| Compound | Space group | Theory | Result |
|---|---|---|---|
| ScAs | P63/mmc | r²SCAN | unscreened plasma energy of the conduction electrons 1.99 eV; lowest unscreened intraband plasma energy over electric-field directions 1.64 eV; lowest bulk plasmon energy 9.81 eV; solar absorptivity of the opaque material 59 %; visible light transmission (VLT) through a 10 nm film 35 %; energy width ΔE of the hyperbolic window 0.00 eV |
| IrMo3V4 | P4/mmm, #123 | r²SCAN | unscreened plasma energy of the conduction electrons 5.17 eV; lowest unscreened intraband plasma energy over electric-field directions 5.08 eV; lowest bulk plasmon energy 11.33 eV; Q_LSP (−ε′/ε″) at 633 nm 0.03; solar absorptivity of the opaque material 34 %; visible light transmission (VLT) through a 10 nm film 14 % |
| SnHf4C2Sb | P-6m2, #187 | r²SCAN | unscreened plasma energy of the conduction electrons 4.87 eV; lowest unscreened intraband plasma energy over electric-field directions 2.81 eV; lowest bulk plasmon energy 18.87 eV; Q_LSP (−ε′/ε″) at 633 nm 0.13; solar absorptivity of the opaque material 43 %; visible light transmission (VLT) through a 10 nm film 34 % |
| MnCaGe3 | P63/mmc, #194 | r²SCAN | unscreened plasma energy of the conduction electrons 3.05 eV; lowest unscreened intraband plasma energy over electric-field directions 2.92 eV; lowest bulk plasmon energy 16.46 eV; solar absorptivity of the opaque material 45 %; visible light transmission (VLT) through a 10 nm film 17 %; energy width ΔE of the hyperbolic window 0.00 eV |
| Pt5MgP | P4/mmm, #123 | r²SCAN | unscreened plasma energy of the conduction electrons 4.45 eV; lowest bulk plasmon energy 18.64 eV; solar absorptivity of the opaque material 40 %; visible light transmission (VLT) through a 10 nm film 14 %; energy width ΔE of the hyperbolic window 0.00 eV; average interband ε₂ between 800 and 2500 nm 28 |
| Mg2Ni3Ir | R-3m | r²SCAN | unscreened plasma energy of the conduction electrons 4.15 eV; lowest unscreened intraband plasma energy over electric-field directions 3.85 eV; lowest bulk plasmon energy 12.33 eV; Q_LSP (−ε′/ε″) at 633 nm 0.51; solar absorptivity of the opaque material 32 %; visible light transmission (VLT) through a 10 nm film 24 % |
| CrW2 | Cmcm, #63 | r²SCAN | unscreened plasma energy of the conduction electrons 5.91 eV; lowest unscreened intraband plasma energy over electric-field directions 5.66 eV; solar absorptivity of the opaque material 37 %; visible light transmission (VLT) through a 10 nm film 15 %; energy width ΔE of the hyperbolic window 0.00 eV; average interband ε₂ between 800 and 2500 nm 42 |
| Co3Ni2 | R-3m | r²SCAN | unscreened plasma energy of the conduction electrons 7.15 eV; lowest unscreened intraband plasma energy over electric-field directions 6.40 eV; lowest bulk plasmon energy 11.85 eV; Q_LSP (−ε′/ε″) at 633 nm 0.55; solar absorptivity of the opaque material 28 %; visible light transmission (VLT) through a 10 nm film 21 % |
| ThAsTe | P4/nmm | r²SCAN+rVV10 | unscreened plasma energy of the conduction electrons 4.49 eV; lowest unscreened intraband plasma energy over electric-field directions 0.82 eV; lowest bulk plasmon energy 16.33 eV; solar absorptivity of the opaque material 55 %; visible light transmission (VLT) through a 10 nm film 47 %; energy width ΔE of the hyperbolic window 1.04 eV |
| ZnY4Se2 | C2/m, #12 | r²SCAN+rVV10 | unscreened plasma energy of the conduction electrons 2.79 eV; lowest unscreened intraband plasma energy over electric-field directions 2.20 eV; lowest bulk plasmon energy 13.12 eV; Q_LSP (−ε′/ε″) at 633 nm 0.05; solar absorptivity of the opaque material 52 %; visible light transmission (VLT) through a 10 nm film 42 % |
| SnNi9Sc2 | P4/mmm, #123 | r²SCAN | unscreened plasma energy of the conduction electrons 2.87 eV; lowest unscreened intraband plasma energy over electric-field directions 2.45 eV; lowest bulk plasmon energy 14.38 eV; Q_LSP (−ε′/ε″) at 633 nm 0.24; solar absorptivity of the opaque material 39 %; visible light transmission (VLT) through a 10 nm film 18 % |
| Pt2PdCa5 | I4/mcm, #140 | r²SCAN | unscreened plasma energy of the conduction electrons 2.48 eV; lowest unscreened intraband plasma energy over electric-field directions 2.29 eV; lowest bulk plasmon energy 9.62 eV; Q_LSP (−ε′/ε″) at 633 nm 0.42; solar absorptivity of the opaque material 44 %; visible light transmission (VLT) through a 10 nm film 41 % |
| Co2InGa | P4/mmm | r²SCAN | unscreened plasma energy of the conduction electrons 3.22 eV; lowest bulk plasmon energy 14.67 eV; solar absorptivity of the opaque material 47 %; visible light transmission (VLT) through a 10 nm film 30 %; average interband ε₂ between 800 and 2500 nm 32 |
| InHf2ScC | P4/mmm, #123 | r²SCAN | unscreened plasma energy of the conduction electrons 3.76 eV; lowest unscreened intraband plasma energy over electric-field directions 3.68 eV; lowest bulk plasmon energy 0.78 eV; transparency bandwidth above the plasmon resonance 0.00 eV; solar absorptivity of the opaque material 54 %; visible light transmission (VLT) through a 10 nm film 20 % |
| MnRu2Zn | P4/mmm | r²SCAN | unscreened plasma energy of the conduction electrons 4.76 eV; lowest unscreened intraband plasma energy over electric-field directions 2.63 eV; lowest bulk plasmon energy 17.78 eV; Q_LSP (−ε′/ε″) at 633 nm 0.28; solar absorptivity of the opaque material 35 %; visible light transmission (VLT) through a 10 nm film 17 % |
| Ni2Y2Te | P-6m2, #187 | r²SCAN | unscreened plasma energy of the conduction electrons 2.91 eV; lowest unscreened intraband plasma energy over electric-field directions 1.11 eV; lowest bulk plasmon energy 14.21 eV; solar absorptivity of the opaque material 54 %; visible light transmission (VLT) through a 10 nm film 38 %; energy width ΔE of the hyperbolic window 0.24 eV |